When α-Mg2GeO4 is calculated with Meep, on r2SCAN+rVV10 with the gap of HSE06, the efficiency of one zone of a flat lens at a wavelength of 532 nm is 13.8 %. When NaNbO3 [R3c, rhombohedral] is calculated with Meep, on r2SCAN with the gap of HSE06, the efficiency of one zone of a flat lens at a wavelength of 532 nm is 38.4 %. We ran Meep, on r2SCAN on Mg3Nb6O11 [P-3m1, trigonal] (gap: own, wavelength: 532, pitch: 239, height: 266) and found that its efficiency of one zone of a flat lens at a wavelength of 532 nm is 10.3 %. When Ba2SrTeO6 [R-3, rhombohedral] is calculated with Meep, on r2SCAN with the gap of HSE06, the efficiency of one zone of a flat lens at a wavelength of 532 nm is 20.5 %. We ran Meep, on r2SCAN with the gap of HSE06 on paraelectric SrBi2Nb2O9 and found that its efficiency of one zone of a flat lens at a wavelength of 532 nm is 52 %. We ran Meep, on r2SCAN with the gap of HSE06 on Nb2As4O11 [P-1, triclinic] and found that its efficiency of one zone of a flat lens at a wavelength of 532 nm is 35.1 %. When Cu2SiTe3 [Cc, monoclinic] (gap: HSE06, wavelength: 532, pitch: 239, height: 266) is calculated with an index that was given by hand (remark: with an index that was given by hand), the efficiency of one zone of a flat lens at a wavelength of 532 nm is 10.8 %, the optical constant n of the film at a wavelength of 532 nm is 3.52 and the film k at 532 nm is 1.80. We ran Meep, on r2SCAN with the gap of HSE06 on Ba2ZnTeO6 [Fm-3m] and found that its efficiency of one zone of a flat lens at a wavelength of 532 nm is 29.1 %. We ran Meep, on r2SCAN with the gap of HSE06 on Cu2MgSnTe4 [I-42m, tetragonal] and found that its efficiency of one zone of a flat lens at a wavelength of 532 nm is 14 %. When ilmenite CdTiO3 is calculated with Meep, on r2SCAN with the gap of HSE06, the efficiency of one zone of a flat lens at a wavelength of 532 nm is 41.8 %. We ran Meep, on r2SCAN+rVV10 with the gap of HSE06 on Sr2La2O5 [Cmcm, orthorhombic] and found that its efficiency of one zone of a flat lens at a wavelength of 532 nm is 23.7 %. When LiBaAs [P-6m2, hexagonal] is calculated with Meep, on r2SCAN with the gap of HSE06, the efficiency of one zone of a flat lens at a wavelength of 532 nm is 10 %. We ran Meep, on r2SCAN with the gap of HSE06 on MgZn7O8 [P3m1] and found that its efficiency of one zone of a flat lens at a wavelength of 532 nm is 25 %. We ran Meep, on r2SCAN+rVV10 with the gap of HSE06 on MgCdSe2 [P-4m2] and found that its efficiency of one zone of a flat lens at a wavelength of 532 nm is 56.7 %.